Computed values

## LaIr3Ga2 (P6/mmm), (10-11) surface
DFT (r2SCAN) results
vacuum work function: 4.44 eV